Calculated properties

crystal	symmetry	system	method	Bader charge of O (one atom 4.2 Å from the defect's centre) [e]	Bader charge of Hf (one atom 4.2 Å from the defect's centre) [e]
monoclinic HfO2	P21/c	Ca on Hf's site next to Ti on Hf's site, charge -2	DFT-r2SCAN	-1.35	2.62